Computed values

## IrCoPt (#107), Ir-site Au, 1 in 18
SOGGA results
remark: doubtful
net spin moment of the cell: 0.118 μB

## AgCd2AlS4 (#121), Al-site Hg, 1 in 4
RS-DDH results
remark: doubtful
net spin moment of the cell: 1 μB

## NaNb3O8 (#72), Nb-site Ti (8-fold site), 1 in 6
r²SCAN results
remark: doubtful: the moment doesn't fit the electron count, so bands are partly filled on this k-mesh
net spin moment of the cell: 0.720 μB
largest spin moment on one atom: 0.076 μB

## Fe4Pt3Ni (#12)
GGA-PBEsol results
net spin moment of the cell: 51.26 μB
largest spin moment on one atom: 2.842 μB